Computed values

formula, case, functional, remark, result
polar Pca2_1 Hf0.5Zr0.5O2(001) slab between the (110) faces of two tungsten electrodes shorted together, "8 cation planes thick, ordered alloy, bcc W strained to fit the film, abrupt single-domain model, polarization counted from cubic fluorite, polarized from bottom to top, with one O moved from the film's outermost layer into the electrode at the bottom interface, one per 79 Å², neutral cell", r²SCAN+rVV10, not checked against measurements; the moved atom left the layer that it was put in, distance from the emptied site to the nearest Zr (after relaxation) 2.56 Å; distance from the emptied site to the nearest W (after relaxation) 1.98 Å; distance from the emptied site to the nearest O (after relaxation) 2.48 Å; distance from the emptied site to the nearest Hf (after relaxation) 2.17 Å; distance from the moved O to the nearest W (after relaxation) 1.95 Å; distance from the moved O to the nearest O (after relaxation) 2.32 Å
polar Pca2_1 Hf0.5Zr0.5O2(001) slab between the (0001) faces of two ruthenium electrodes shorted together, "8 cation planes thick, ordered alloy, hcp Ru strained to fit the film, abrupt single-domain model, polarization counted from cubic fluorite, polarized from bottom to top, with one O vacancy in the outermost layer at the bottom interface, one per 79 Å², neutral cell", r²SCAN+rVV10, not checked against measurements; the electrode is strained by up to 5.9%, distance from the emptied site to the nearest Zr (after relaxation) 2.26 Å; distance from the emptied site to the nearest Ru (after relaxation) 2.00 Å; distance from the emptied site to the nearest O (after relaxation) 2.05 Å; distance from the emptied site to the nearest Hf (after relaxation) 2.21 Å
a shorted capacitor of polar (Pca21) Hf0.5Zr0.5O2 (001) between Ti-ended TiN(111) electrodes, "8 cation planes thick, ordered alloy, rock-salt TiN strained to fit the film, abrupt single-domain model, polarization counted from cubic fluorite, polarized from bottom to top, with one O vacancy between cation planes 4 and 5 from the bottom, on a site that is threefold in the bulk, one per 79 Å², neutral cell", r²SCAN+rVV10, not checked against measurements; the film became distorted at an interface, distance from the emptied site to the nearest Zr (after relaxation) 2.16 Å; distance from the emptied site to the nearest O (after relaxation) 2.46 Å; distance from the emptied site to the nearest Hf (after relaxation) 2.03 Å
polar Pca2_1 Hf0.5Zr0.5O2(001) slab between the (110) faces of two molybdenum electrodes shorted together, "8 cation planes thick, ordered alloy, bcc Mo strained to fit the film, abrupt single-domain model, polarization counted from cubic fluorite, polarized from bottom to top, with one O vacancy between cation planes 7 and 8 from the bottom, on a site that is fourfold in the bulk, one per 79 Å², neutral cell", r²SCAN+rVV10, not checked against measurements, distance from the emptied site to the nearest Zr (after relaxation) 2.15 Å; distance from the emptied site to the nearest O (after relaxation) 2.28 Å; distance from the emptied site to the nearest Hf (after relaxation) 2.07 Å